First-principles data

Q: What does HSE06-D3//r²SCAN+rVV10 give for HBr adsorbed on Si(100)-(2×1), with one OH and one H on each dimer, and every OH on the same side of the row (coverage 0.85 per nm², reacted: split into Br (unbound) and H (on O), 1 Br-H bond opened) (remark: not checked against measurements; other products may be lower)?
A: The reactive adsorption energy from the gas (negative if exothermic) is -0.57 eV.